Relaxed structures from a DFT study of interstitial Ru at the 90° Shockley partial in Si (Fd-3m)

They can include metastable forms and reference structures, such as a clean host or a free molecule. Learned potentials proposed many of the starting structures, and made any amorphous part.

The defect in the dipole's cell (RuSi576, charge -1, net moment 1 μB), relaxed in r2SCAN:
577
Lattice="18.8602 -18.9094 0.0129 21.0645 18.9094 -0.0214 0 0 15.3992" pbc="T T T"
Si 21.796 -15.366 0.034
Si 21.714 -13.008 0.025
Si 17.275 -12.223 0.026
Si 23.902 -12.172 0.019
Si 17.257 -9.857 0.017
Si 23.89 -9.829 0.012
Si 19.483 -9.065 0.017
Si 19.526 -6.703 0.016
Si 26.128 -6.704 0
Si 8.261 -5.886 0.005
Si 15.075 -5.913 0.01
Si 21.756 -5.907 0.013
Si 28.34 -5.942 0.014
Si 28.387 -3.603 0.012
Si 8.189 -3.512 0.001
Si 15.176 -3.545 0.01
Si 21.869 -3.548 0.016
Si 3.679 -2.754 0.026
Si 17.452 -2.769 0.013
Si 24.106 -2.752 0.009
Si 17.75 -0.42 0.026
Si 19.997 0.383 0.02
Si 20.249 2.734 0.007
Si 7.333 2.791 0.009
Si 13.735 2.888 0.019
Si 22.492 3.536 0.005
Si 15.942 3.597 0.007
Si 16.007 5.931 0.002
Si 22.605 5.895 0
Si 18.218 6.695 -0.01
Si 24.845 6.682 -0.001
Si 24.885 9.048 -0.004
Si 11.638 9.072 -0.012
Si 13.855 9.803 -0.003
Si 20.453 9.843 -0.011
Si 27.118 9.838 -0.002
Si 13.846 12.129 0.006
Si 20.427 12.197 -0.015
Si 27.102 12.21 -0.005
Si 22.63 12.998 -0.007
Si 22.538 15.357 -0.004
Si 19.602 -16.173 0.052
Si 30.599 -2.895 0.082
Si 3.298 -0.403 0.113
Si 1 0.371 0.093
Si 7.631 0.428 0.083
Si 13.342 0.605 0.267
Si 31.129 -0.639 0.434
Si 11.131 0.613 1.262
Si 33.291 -0.646 1.499
Si 11.724 -3.436 1.808
Si 10.569 2.865 1.762
Si 32.609 3.429 1.833
Si 16.224 -16.197 1.876
Si 25.017 -12.957 1.927
Si 13.877 -12.312 1.942
Si 20.592 -12.227 1.946
Si 13.888 -9.907 1.936
Si 20.586 -9.865 1.939
Si 27.187 -9.81 1.908
Si 16.124 -9.092 1.946
Si 29.401 -9.075 1.928
Si 9.424 -9.044 1.93
Si 22.798 -9.049 1.94
Si 16.17 -6.71 1.946
Si 22.846 -6.696 1.938
Si 29.41 -6.749 1.936
Si 9.435 -6.641 1.925
Si 18.419 -5.923 1.943
Si 25.065 -5.899 1.93
Si 11.689 -5.836 1.869
Si 18.534 -3.557 1.948
Si 25.173 -3.546 1.936
Si 33.798 -2.907 1.868
Si 20.791 -2.759 1.942
Si 27.395 -2.764 1.948
Si 14.061 -2.713 1.911
Si 21.088 -0.409 1.94
Si 27.66 -0.414 1.916
Si 23.381 0.383 1.912
Si 37.551 0.359 1.897
Si 16.957 2.745 1.935
Si 23.605 2.739 1.918
Si 30.303 2.697 1.929
Si 4.066 2.757 1.942
Si 19.181 3.537 1.93
Si 25.883 3.5 1.901
Si 6.217 3.608 1.911
Si 12.703 3.727 1.921
Si 32.678 5.821 1.875
Si 19.288 5.892 1.92
Si 25.968 5.876 1.91
Si 12.727 6.035 1.927
Si 14.942 6.732 1.926
Si 21.51 6.692 1.921
Si 28.223 6.653 1.922
Si 8.334 6.775 1.865
Si 28.253 9.044 1.918
Si 14.955 9.058 1.927
Si 21.551 9.051 1.917
Si 17.162 9.816 1.899
Si 23.774 9.847 1.918
Si 17.143 12.148 1.874
Si 23.756 12.21 1.918
Si 19.319 12.982 1.907
Si 25.978 13.01 1.921
Si 19.229 15.334 1.902
Si 21.406 16.139 1.924
Si 18.446 -15.414 1.975
Si 18.379 -13.047 1.955
Si 31.625 -6.053 1.965
Si 31.646 -3.744 1.978
Si 4.835 -3.534 1.95
Si 7.059 -2.707 1.957
Si 14.525 -0.383 2.011
Si 4.468 0.41 2.011
Si 16.742 0.39 1.963
Si 20.957 18.478 2.004
Si 6.785 -0.342 2.112
Si 29.867 0.366 2.099
Ru 35.594 1.279 3.007
Si 11.231 -0.347 3.466
Si 33.097 0.316 3.651
Si 9.461 3.685 3.697
Si 12.769 -9.056 3.843
Si 26.111 -9.026 3.84
Si 12.793 -6.652 3.823
Si 34.912 -3.687 3.791
Si 10.662 -2.656 3.754
Si 33.642 2.595 3.751
Si 13.676 2.777 3.826
Si 22.505 3.538 3.841
Si 22.614 5.901 3.841
Si 9.444 6.011 3.763
Si 31.58 6.629 3.831
Si 18.202 6.676 3.843
Si 24.858 6.689 3.835
Si 11.637 6.775 3.848
Si 18.239 9.024 3.833
Si 11.641 9.096 3.85
Si 24.901 9.063 3.837
Si 20.445 9.831 3.841
Si 27.14 9.866 3.842
Si 20.42 12.185 3.836
Si 27.144 12.255 3.841
Si 16.061 12.9 3.8
Si 22.626 12.978 3.843
Si 22.53 15.331 3.845
Si 18.183 16.145 3.848
Si 19.63 -16.164 3.891
Si 21.817 -15.348 3.875
Si 14.983 -13.207 3.864
Si 21.729 -12.993 3.865
Si 17.213 -12.309 3.873
Si 23.923 -12.181 3.86
Si 10.536 -9.879 3.853
Si 17.232 -9.921 3.864
Si 23.908 -9.83 3.858
Si 19.464 -9.098 3.862
Si 19.521 -6.728 3.86
Si 26.148 -6.683 3.853
Si 15.054 -5.888 3.864
Si 21.752 -5.912 3.86
Si 28.364 -5.92 3.86
Si 8.322 -5.805 3.859
Si 21.878 -3.553 3.862
Si 28.451 -3.575 3.869
Si 15.131 -3.509 3.871
Si 8.312 -3.39 3.854
Si 3.661 -2.769 3.868
Si 17.425 -2.757 3.868
Si 30.661 -2.819 3.893
Si 24.116 -2.746 3.863
Si 3.323 -0.41 3.876
Si 17.719 -0.406 3.921
Si 24.413 -0.398 3.878
Si 1.084 0.387 3.873
Si 13.428 0.418 3.903
Si 19.989 0.387 3.873
Si 26.683 0.385 3.891
Si 20.258 2.739 3.851
Si 26.954 2.736 3.864
Si 7.289 2.893 3.861
Si 36.226 3.29 3.942
Si 15.893 3.545 3.853
Si 29.249 3.481 3.899
Si 15.986 5.897 3.85
Si 29.32 5.86 3.871
Si 13.861 9.814 3.861
Si 13.865 12.136 3.876
Si 30.903 -0.473 4.027
Si 7.7 0.602 4.127
Si 36.545 -0.471 4.223
Si 9.904 0.606 5.125
Si 34.419 -0.64 5.316
Si 10.439 2.851 5.628
Si 11.712 -3.445 5.738
Si 33.88 -2.887 5.72
Si 8.355 6.761 5.712
Si 17.143 12.141 5.744
Si 18.567 -15.353 5.845
Si 18.414 -13.005 5.795
Si 25.021 -12.938 5.796
Si 13.882 -12.297 5.767
Si 20.622 -12.202 5.791
Si 13.888 -9.899 5.761
Si 20.599 -9.846 5.786
Si 27.207 -9.81 5.755
Si 16.125 -9.093 5.779
Si 9.419 -9.05 5.778
Si 22.81 -9.037 5.78
Si 29.413 -9.036 5.78
Si 16.173 -6.717 5.775
Si 22.855 -6.684 5.782
Si 29.438 -6.705 5.786
Si 9.431 -6.65 5.78
Si 31.649 -5.954 5.807
Si 18.419 -5.93 5.779
Si 25.074 -5.883 5.777
Si 11.681 -5.844 5.759
Si 4.825 -3.551 5.783
Si 18.535 -3.567 5.778
Si 31.683 -3.615 5.828
Si 25.189 -3.53 5.786
Si 20.786 -2.763 5.778
Si 27.423 -2.753 5.799
Si 7.033 -2.708 5.772
Si 14.02 -2.707 5.818
Si 21.06 -0.411 5.784
Si 27.789 -0.412 5.844
Si 4.314 0.405 5.831
Si 16.585 0.395 5.845
Si 23.296 0.402 5.772
Si 16.943 2.738 5.781
Si 4.074 2.771 5.789
Si 23.574 2.754 5.778
Si 32.694 3.409 5.76
Si 19.176 3.529 5.773
Si 25.837 3.542 5.778
Si 6.231 3.633 5.803
Si 12.651 3.582 5.753
Si 32.697 5.809 5.765
Si 12.697 5.928 5.757
Si 19.286 5.887 5.769
Si 25.947 5.905 5.773
Si 14.911 6.689 5.775
Si 21.512 6.683 5.767
Si 28.202 6.677 5.788
Si 14.941 9.029 5.782
Si 21.552 9.042 5.765
Si 28.244 9.057 5.774
Si 17.152 9.802 5.76
Si 23.776 9.832 5.766
Si 23.754 12.195 5.766
Si 19.33 12.966 5.773
Si 25.973 12.995 5.766
Si 19.252 15.315 5.772
Si 21.439 16.122 5.788
Si 21.229 18.486 5.836
Si 16.398 -16.187 5.882
Si 6.525 -0.374 5.887
Si 14.262 -0.344 5.948
Si 37.892 0.382 5.904
Si 30.375 2.678 5.854
Si 30.114 0.322 6.095
Si 9.813 -0.376 7.31
Si 34.57 0.349 7.444
Si 10.413 -2.684 7.595
Si 33.996 2.664 7.625
Si 9.46 3.678 7.587
Si 9.437 6.003 7.638
Si 21.859 -15.345 7.744
Si 15.052 -13.026 7.704
Si 21.739 -12.99 7.718
Si 17.278 -12.222 7.715
Si 23.922 -12.156 7.714
Si 10.533 -9.872 7.705
Si 17.255 -9.858 7.71
Si 23.904 -9.815 7.707
Si 12.775 -9.078 7.685
Si 19.483 -9.065 7.71
Si 26.11 -9.031 7.681
Si 12.813 -6.687 7.668
Si 19.522 -6.705 7.709
Si 26.143 -6.692 7.696
Si 8.26 -5.883 7.705
Si 15.069 -5.916 7.701
Si 21.752 -5.907 7.706
Si 28.356 -5.934 7.712
Si 34.881 -3.686 7.668
Si 21.862 -3.551 7.706
Si 28.42 -3.596 7.73
Si 8.19 -3.51 7.699
Si 15.17 -3.547 7.702
Si 3.7 -2.76 7.731
Si 17.445 -2.772 7.703
Si 24.095 -2.748 7.701
Si 17.736 -0.421 7.711
Si 24.338 -0.397 7.699
Si 19.974 0.386 7.695
Si 26.584 0.396 7.674
Si 20.243 2.737 7.703
Si 26.927 2.741 7.71
Si 7.336 2.793 7.705
Si 13.734 2.888 7.715
Si 22.486 3.541 7.705
Si 36.214 3.522 7.707
Si 15.943 3.595 7.702
Si 16.008 5.93 7.7
Si 22.602 5.899 7.699
Si 29.309 5.864 7.723
Si 31.568 6.637 7.684
Si 11.641 6.746 7.675
Si 18.219 6.698 7.695
Si 24.842 6.684 7.704
Si 18.25 9.043 7.692
Si 24.884 9.049 7.699
Si 11.646 9.071 7.677
Si 13.853 9.829 7.703
Si 20.459 9.834 7.695
Si 27.118 9.835 7.704
Si 13.848 12.164 7.723
Si 20.438 12.185 7.696
Si 27.102 12.208 7.697
Si 16.057 12.901 7.677
Si 22.644 12.983 7.699
Si 22.563 15.338 7.709
Si 18.154 16.126 7.696
Si 19.687 -16.155 7.759
Si 30.63 -2.873 7.793
Si 3.406 -0.399 7.823
Si 36.786 -0.415 7.761
Si 1.169 0.398 7.801
Si 7.63 0.428 7.777
Si 29.224 3.485 7.75
Si 13.344 0.605 7.964
Si 31.039 -0.604 8.196
Si 11.13 0.613 8.959
Si 33.31 -0.597 9.155
Si 11.723 -3.431 9.504
Si 33.755 -2.876 9.549
Si 10.57 2.866 9.461
Si 16.313 -16.158 9.649
Si 18.415 -12.999 9.641
Si 25.023 -12.955 9.626
Si 13.881 -12.272 9.622
Si 20.623 -12.205 9.64
Si 13.883 -9.878 9.62
Si 20.595 -9.849 9.633
Si 27.19 -9.813 9.603
Si 16.127 -9.079 9.636
Si 29.409 -9.092 9.618
Si 9.421 -9.039 9.631
Si 22.804 -9.045 9.633
Si 29.415 -6.773 9.622
Si 16.167 -6.702 9.639
Si 22.839 -6.695 9.631
Si 9.434 -6.636 9.625
Si 18.415 -5.921 9.636
Si 25.056 -5.909 9.621
Si 11.688 -5.831 9.562
Si 18.521 -3.557 9.64
Si 25.148 -3.557 9.625
Si 20.772 -2.762 9.631
Si 27.364 -2.779 9.643
Si 14.061 -2.713 9.608
Si 21.004 -0.407 9.639
Si 27.556 -0.416 9.616
Si 23.25 0.401 9.618
Si 16.954 2.742 9.631
Si 23.572 2.749 9.635
Si 32.716 3.356 9.562
Si 19.177 3.534 9.63
Si 25.848 3.527 9.647
Si 6.24 3.613 9.619
Si 12.704 3.727 9.619
Si 32.702 5.78 9.585
Si 19.287 5.888 9.622
Si 25.953 5.895 9.633
Si 12.727 6.036 9.624
Si 14.944 6.732 9.623
Si 21.509 6.688 9.625
Si 8.34 6.773 9.561
Si 21.554 9.045 9.622
Si 28.25 9.048 9.634
Si 14.955 9.06 9.625
Si 17.16 9.826 9.621
Si 23.776 9.844 9.624
Si 17.139 12.164 9.617
Si 23.764 12.205 9.626
Si 19.327 12.974 9.618
Si 25.984 13.01 9.626
Si 19.241 15.323 9.615
Si 21.421 16.135 9.627
Si 18.519 -15.355 9.656
Si 31.61 -6.011 9.685
Si 31.594 -3.687 9.733
Si 4.848 -3.536 9.657
Si 7.07 -2.705 9.661
Si 14.526 -0.383 9.71
Si 4.519 0.418 9.736
Si 16.744 0.387 9.661
Si 37.751 0.402 9.68
Si 30.347 2.641 9.676
Si 4.096 2.761 9.657
Si 28.213 6.658 9.657
Si 21.117 18.495 9.662
Si 6.817 -0.338 9.825
Si 29.775 0.325 9.936
Si 11.23 -0.345 11.169
Si 34.245 0.324 11.232
Si 9.468 3.684 11.402
Si 15.048 -13.021 11.547
Si 10.539 -9.876 11.543
Si 26.087 -9.07 11.536
Si 12.768 -9.036 11.534
Si 26.097 -6.742 11.546
Si 12.791 -6.638 11.518
Si 28.312 -6.039 11.541
Si 28.334 -3.731 11.547
Si 34.815 -3.594 11.521
Si 24.078 -2.762 11.548
Si 10.666 -2.655 11.456
Si 24.28 -0.406 11.547
Si 36.558 -0.429 11.473
Si 26.496 0.372 11.521
Si 33.969 2.688 11.468
Si 13.675 2.777 11.527
Si 36.194 3.522 11.522
Si 15.986 5.892 11.547
Si 22.607 5.904 11.55
Si 9.444 6.009 11.465
Si 31.593 6.627 11.52
Si 18.202 6.67 11.547
Si 11.637 6.772 11.548
Si 18.241 9.018 11.54
Si 24.899 9.071 11.548
Si 20.446 9.826 11.545
Si 27.137 9.877 11.549
Si 20.426 12.18 11.541
Si 27.146 12.263 11.547
Si 16.024 12.964 11.525
Si 22.628 12.981 11.546
Si 22.536 15.337 11.549
Si 18.117 16.138 11.52
Si 19.638 -16.153 11.587
Si 21.826 -15.348 11.581
Si 21.726 -12.998 11.568
Si 17.276 -12.229 11.563
Si 23.919 -12.197 11.561
Si 17.257 -9.863 11.559
Si 23.888 -9.854 11.556
Si 19.483 -9.072 11.559
Si 19.523 -6.712 11.557
Si 15.056 -5.884 11.563
Si 21.748 -5.913 11.556
Si 8.325 -5.799 11.56
Si 21.853 -3.558 11.554
Si 15.131 -3.506 11.571
Si 8.317 -3.387 11.559
Si 3.668 -2.765 11.57
Si 17.425 -2.757 11.57
Si 3.35 -0.405 11.591
Si 17.706 -0.406 11.632
Si 1.12 0.401 11.584
Si 13.43 0.418 11.605
Si 19.967 0.387 11.594
Si 20.243 2.737 11.557
Si 26.956 2.705 11.571
Si 7.298 2.893 11.571
Si 29.297 3.423 11.631
Si 15.893 3.541 11.553
Si 22.483 3.543 11.555
Si 29.335 5.825 11.587
Si 24.846 6.701 11.55
Si 11.639 9.091 11.55
Si 13.859 9.808 11.556
Si 13.852 12.13 11.573
Si 30.474 -2.878 11.664
Si 7.703 0.603 11.845
Si 29.896 -0.627 12.135
Si 9.906 0.605 12.836
Si 27.711 -0.61 13.24
Si 33.436 -0.408 13.294
Si 10.443 2.851 13.334
Si 11.716 -3.445 13.442
Si 33.713 -2.78 13.43
Si 37.678 0.387 13.379
Si 32.835 3.505 13.427
Si 32.765 5.88 13.439
Si 8.346 6.747 13.416
Si 17.127 12.154 13.435
Si 19.225 15.33 13.446
Si 16.272 -16.164 13.47
Si 18.487 -15.375 13.51
Si 18.397 -13.014 13.496
Si 25.011 -12.948 13.502
Si 13.92 -12.201 13.463
Si 20.607 -12.221 13.494
Si 20.582 -9.864 13.489
Si 13.905 -9.832 13.458
Si 27.19 -9.828 13.458
Si 16.147 -9.063 13.483
Si 22.79 -9.066 13.482
Si 29.398 -9.065 13.485
Si 9.422 -9.044 13.469
Si 16.184 -6.695 13.479
Si 22.821 -6.719 13.483
Si 29.402 -6.742 13.488
Si 9.434 -6.646 13.477
Si 31.613 -6.012 13.502
Si 18.43 -5.918 13.484
Si 25.031 -5.944 13.474
Si 11.686 -5.844 13.463
Si 31.594 -3.691 13.529
Si 18.539 -3.559 13.484
Si 25.097 -3.607 13.477
Si 4.823 -3.545 13.487
Si 27.307 -2.895 13.457
Si 20.79 -2.761 13.486
Si 7.032 -2.705 13.477
Si 14.024 -2.708 13.522
Si 21.06 -0.411 13.502
Si 23.295 0.398 13.494
Si 16.939 2.737 13.485
Si 23.573 2.75 13.475
Si 30.606 2.688 13.528
Si 4.064 2.767 13.5
Si 19.172 3.523 13.48
Si 25.837 3.533 13.466
Si 6.223 3.626 13.51
Si 12.653 3.583 13.457
Si 12.695 5.929 13.461
Si 19.285 5.879 13.471
Si 25.952 5.899 13.47
Si 14.912 6.682 13.471
Si 21.507 6.684 13.474
Si 28.206 6.678 13.477
Si 14.94 9.018 13.474
Si 21.551 9.043 13.469
Si 28.248 9.06 13.469
Si 17.144 9.809 13.454
Si 23.772 9.84 13.471
Si 23.752 12.203 13.47
Si 19.314 12.975 13.455
Si 25.971 13.003 13.469
Si 21.407 16.142 13.464
Si 21.087 18.502 13.46
Si 6.515 -0.373 13.605
Si 4.298 0.403 13.558
Si 16.585 0.394 13.559
Si 14.263 -0.344 13.654
Si 31.247 0.379 13.714
Si 9.813 -0.379 15.018
Si 34.515 0.4 15.224
Si 34.831 -3.644 15.321
Si 10.414 -2.688 15.299
Si 36.709 -0.437 15.306
Si 26.784 0.339 15.27
Si 26.983 2.705 15.343
Si 9.457 3.678 15.291
Si 9.434 6.002 15.343
Si 15.044 -12.99 15.39
Si 10.537 -9.857 15.394
Si 12.784 -9.074 15.399
Si 26.098 -9.043 15.385
Si 12.818 -6.685 15.377
Si 24.465 -0.409 15.355
Si 33.977 2.722 15.369
Si 29.27 3.461 15.364
Si 36.188 3.57 15.36
Si 29.334 5.851 15.38
Si 11.637 6.747 15.381
Si 31.583 6.66 15.356
Si 18.25 9.037 15.377
Si 16.033 12.928 15.35
Si 18.121 16.116 15.361
